DFT results

Q: What does r2SCAN give for liberite (BeLi2SiO4)?
A: The computed energy gap is 6.9 eV.

Q: What does HSE06@PBE give for WSeTe (space group P63mc) (+2% uniaxial strain along [11-20])?
A: The computed energy gap is 1.0 eV.

Q: What does revTPSS give for Nb3TaAsP3 (space group Pmm2, #25)?
A: The computed energy gap is 0.0 eV.

Task: estimate the revTPSS result for PtPd3Ge2Si2 (space group Pm).
Answer: computed energy gap 0.0 eV

Task: estimate the r2SCAN result for CoMnSr2O6 (space group Fm-3m, #225).
Answer: computed energy gap 0.0 eV

Q: What does PW91 give for W2MoO9 (space group Cmmm) (-4.5% biaxial strain in the (001) plane)?
A: The computed energy gap is 0.2 eV.

Task: estimate the HSE06@PBE result for Zn2Cd2S3Se (space group P3m1, #156) (uniaxial strain ∥ [0001]: +0.5%).
Answer: computed energy gap 2.2 eV

Task: estimate the TPSS result for Cr3Si-type PtMo3 (uniaxial strain ∥ [111]: -2.4%).
Answer: computed energy gap 0.0 eV
Experimentally, unstrained PtMo3 (A15, Pm-3n) has a band gap of 0 eV (a metal, no gap).

Task: estimate the HSE06 result for InScO3 (space group P63/mmc).
Answer: computed energy gap 4.0 eV

Q: What does BLYP give for Sn2Hf4SiGeO16 (space group P-4m2, #115) (uniaxial strain ∥ [110]: +1.6%)?
A: The computed energy gap is 3.4 eV.

Q: What does HSE06 give for Zn5CdMg2O8 (space group Cm, #8)?
A: The computed energy gap is 2.5 eV.

Q: What does HSE06@PBE give for Zn5CdS6 (space group P3m1, #156) (+3% biaxial strain parallel to (0001))?
A: The computed energy gap is 2.5 eV.

Task: estimate the HSE06@PBE result for K2NaCl3 (space group P-3m1) (+0.75% biaxial strain in the (0001) plane).
Answer: computed energy gap 6.4 eV

Task: estimate the mBJ result for ZrSi4GeN8 (space group I-4).
Answer: computed energy gap 3.6 eV

Task: estimate the PBE result for Rh2O3(II)-type In2O3 (-0.5% biaxial strain parallel to (100)).
Answer: computed energy gap 0.8 eV
Experiment gives unstrained In2O3 (bixbyite, Ia-3) a band gap of 2.9 eV.

Q: What does PBEsol+D3(BJ) give for CaI2 (space group Pnnm, #58)?
A: The computed energy gap is 3.2 eV.
In experiments on CaI2 (P-3m1), the band gap is 6.0 eV.

Task: estimate the HSE06@PBE result for Sr2NBr (space group R-3m).
Answer: computed energy gap 2.8 eV

Task: estimate the PBE result for Sc2YN3 (space group P21/m, #11) (remark: doubtful: the gap is so narrow that the bands may be crossed or inverted).
Answer: computed energy gap 0.0 eV

Q: What does HSE06 give for TiZrPb2O6 (space group P4mm, #99)?
A: The computed energy gap is 3.7 eV.

Q: What does rev-vdW-DF2 give for Al3Rh (space group Pm-3m, #221) (uniaxial strain ∥ [111]: +2%)?
A: The computed energy gap is 0.0 eV.

Task: estimate the LDA result for AlIn2P3 (space group I-4m2, #119).
Answer: computed energy gap 1.2 eV

Q: What does HSE06 give for Sc8AlInN10 (space group R-3m) (at 12 GPa)?
A: The computed energy gap is 1.1 eV.

Q: What does PBE0@PBE give for MgCdZn2O4 (space group P3m1)?
A: The computed energy gap is 2.0 eV.

Q: What does HSEsol give for AlGa2ScN4 (space group Pm, #6)?
A: The computed energy gap is 3.8 eV.